Relaxed structures from a DFT study of the reaction CH3CH2OH* → CH3CH2O* + H* on Mo(110) precovered with 4.5 N(CH3)2 per nm²

They can include metastable forms and reference structures, such as a clean host or a free molecule. Learned potentials proposed many of the starting structures, and made any amorphous part.

A slab (C10H30Mo64N5), relaxed in rev-vdW-DF2 with the first 32 atoms held:
109
Lattice="10.9074 0 0 -3.6358 10.2836 0 0 0 25" pbc="T T F"
Mo 0 0 6
Mo 2.727 0 6
Mo 5.454 0 6
Mo 8.181 0 6
Mo -0.909 2.571 6
Mo 1.818 2.571 6
Mo 4.545 2.571 6
Mo 7.272 2.571 6
Mo -1.818 5.142 6
Mo 0.909 5.142 6
Mo 3.636 5.142 6
Mo 6.363 5.142 6
Mo -2.727 7.713 6
Mo 0 7.713 6
Mo 2.727 7.713 6
Mo 5.454 7.713 6
Mo 0.909 1.285 8.226
Mo 3.636 1.285 8.226
Mo 6.363 1.285 8.226
Mo 9.089 1.285 8.226
Mo 0 3.856 8.226
Mo 2.727 3.856 8.226
Mo 5.454 3.856 8.226
Mo 8.181 3.856 8.226
Mo -0.909 6.427 8.226
Mo 1.818 6.427 8.226
Mo 4.545 6.427 8.226
Mo 7.272 6.427 8.226
Mo -1.818 8.998 8.226
Mo 0.909 8.998 8.226
Mo 3.636 8.998 8.226
Mo 6.363 8.998 8.226
Mo 7.266 2.589 10.447
Mo 9.99 2.576 10.448
Mo 5.435 7.723 10.441
Mo 1.839 10.274 10.446
Mo 4.559 10.275 10.437
Mo 1.795 2.586 10.467
Mo 4.518 2.598 10.481
Mo -1.805 5.13 10.456
Mo 0.938 5.111 10.483
Mo 3.655 5.125 10.456
Mo 6.378 5.133 10.453
Mo -0.035 7.749 10.483
Mo 2.692 7.742 10.47
Mo 8.165 7.73 10.478
Mo -0.873 10.246 10.491
Mo -3.609 10.255 10.472
Mo 0.936 1.275 12.532
Mo 3.636 1.264 12.54
Mo 6.354 1.304 12.529
Mo 9.095 1.309 12.535
Mo 1.809 6.445 12.531
Mo 4.516 6.433 12.52
Mo 7.29 6.391 12.536
Mo 8.201 3.852 12.61
Mo -0.892 6.414 12.553
Mo 5.47 3.814 12.682
Mo -0.004 3.905 12.702
Mo 3.652 8.968 12.671
Mo 6.312 9.018 12.655
Mo 2.746 3.86 12.895
Mo -1.895 9.011 12.931
Mo 0.917 9.011 12.935
N 1.205 3.712 14.506
N 4.322 4.056 14.506
N 7.311 8.821 14.539
N 2.58 9.27 14.525
H 6.24 1.169 14.619
H 4.432 6.222 14.639
N -0.506 8.836 14.604
H 1.215 1.573 14.694
H 7.615 6.681 14.722
H -0.745 6.702 14.799
H 10.327 0.522 14.985
H 1.302 5.762 14.985
H 3.117 0.61 15.075
H 4.319 2.019 15.056
H 2.589 7.249 15.145
C 6.465 0.255 15.218
C 1.045 2.492 15.294
C 4.525 5.295 15.253
C 7.18 7.555 15.268
C -0.52 7.607 15.402
H 7.518 0.332 15.545
C 4.482 3 15.512
C 1.103 4.803 15.479
H 6.122 7.355 15.497
C 2.818 8.241 15.546
C 6.833 9.842 15.488
C -0.526 9.924 15.586
H 0.034 2.444 15.738
H 5.531 5.303 15.712
H 5.504 3.017 15.943
H 0.089 4.846 15.926
H 0.444 7.436 15.903
H 3.877 8.245 15.876
H 5.855 9.538 15.91
H 5.819 0.367 16.112
H 1.788 2.436 16.116
H 3.775 5.418 16.059
H 7.723 7.579 16.233
H -1.291 7.663 16.188
H -1.433 9.875 16.216
H 3.766 3.138 16.347
H 1.828 4.662 16.305
H 0.346 9.862 16.262
H -3.38 9.973 16.343
H 2.199 8.427 16.447
